Calculated properties

## In2Te5 (indium telluride) [I4/m, tetragonal], -3% biaxial strain parallel to (001)
HSE06 results
lowest optical phonon at the zone centre (negative if imaginary): 44.57 cm⁻¹

## ordered InP0.25Sb0.75 [P3m1, trigonal]
vdW-DF results
formation energy: -0.13 eV/atom